ThRu2Ge2 (I4/mmm) by SevenNet-0 (machine-learned potential) => lowest optical-branch frequency at the BZ center (negative for an imaginary mode) 31.96 cm^-1
ordered Mg0.75Zn0.25Se (Cmmm) by GGA-PBEsol => lowest optical-branch frequency at the BZ center (negative for an imaginary mode) 46.02 cm^-1
RuB2 (Pmmn), +2% uniaxial strain along [001], other dimensions held by r²SCAN => lowest optical-branch frequency at the BZ center (negative for an imaginary mode) 138.1 cm^-1
CsCl-type ruthenium monoaluminide, (111) in-plane biaxial strain of +1%, no out-of-plane cell relaxation by PET-MAD-S 1.6 (machine-learned potential) => lowest optical-branch frequency at the BZ center (negative for an imaginary mode) 302.6 cm^-1
ordered Ge0.25Si0.75 (R3m) by GFN1-xTB (tight binding) => lowest optical-branch frequency at the BZ center (negative for an imaginary mode) 79.10 cm^-1
MoAg (Cmmm), -1% biaxial strain in the (100) plane by MACE-MPA-0 (machine-learned potential) => lowest optical-branch frequency at the BZ center (negative for an imaginary mode) 87.60 cm^-1
rhombohedral elemental antimony, at a pressure of 2 GPa by MACE-MPA-0 (machine-learned potential) => lowest optical-branch frequency at the BZ center (negative for an imaginary mode) 119.5 cm^-1
PdPt5GeSi5 (Pmm2) by MACE-MPA-0 (machine-learned potential) => lowest optical-branch frequency at the BZ center (negative for an imaginary mode) 43.38 cm^-1
Hg2SSe (P-4m2) by vdW-DF2 => lowest optical-branch frequency at the BZ center (negative for an imaginary mode) 26.87 cm^-1
HgZnSe2 (R3m), +2% biaxial strain in the (0001) plane by PBEsol+D3(BJ) => lowest optical-branch frequency at the BZ center (negative for an imaginary mode) 21.77 cm^-1
BaTiO3 (barium titanium oxide) (Amm2) by GGA-PBE => lowest optical-branch frequency at the BZ center (negative for an imaginary mode) -50.22 cm^-1, mean electronic dielectric constant ε∞ 5.559, direction-averaged n(0) 2.358; vs measured: refractive index 2.395 (orthorhombic, at 589 nm, least principal value); BaTiO3 (P4mm): electronic permittivity 5.8 (square of refractive index)
A-type Y2O3 (P-3m1), -2% biaxial strain in the (10-10) plane by CHGNet 0.3.0 (machine-learned potential) => lowest optical-branch frequency at the BZ center (negative for an imaginary mode) 125.1 cm^-1